DFT results

1. SbAs3N4, 2D sheet: HSE06 hybrid DFT (remark: doubtful: it includes the strain energy of another functional's geometry) energy of mixing from AsN and SbN as such sheets 9.093 meV/atom